Computed values

Crystal  Space group  Case  Theory  Result
orthorhombic AlFe3Mn4(111)  Fmmm  slab: large  RPBE  E_ads of OH (RPBE) -0.76 eV
D022-TiGa3  I4/mmm  -  r2SCAN  volumetric mass density 6.91 g cm⁻³; E_hull (compound itself excluded from the hull) -35 meV per atom; E_coh 3.70 eV atom⁻¹; N(EF) 0.33 per eV per atom